Simulation summary

* transition state of the gas-phase protolysis NbCp(CO)4 + CH3OH → Nb(CH3O)(CO)4 + CpH, singlet reaction channel: ωB97X-D3(BJ) Nb-C distance (breaking bond) 2.60 Å, Nb-C Mayer bond order (breaking bond) 0.86, H-O distance (breaking bond) 1.32 Å, H-O Mayer bond order (breaking bond) 0.30, Nb-O distance (forming bond) 2.08 Å, Nb-O Mayer bond order (forming bond) 0.50
* gas-phase ligand exchange NbH3Cp2 + AlCl3 → NbH3CpCl + AlCpCl2: ωB97X-D3(BJ) Nb-C distance (reacting bond in the first reactant) 2.37 Å, Nb-C Mayer bond order (reacting bond in the first reactant) 2.02, Hirshfeld charge on the Nb in the first reactant 0.41 e, Al-Cl distance (reacting bond in the second reactant) 2.07 Å, Al-Cl Mayer bond order (reacting bond in the second reactant) 1.27, Hirshfeld charge on the Al in the second reactant 0.54 e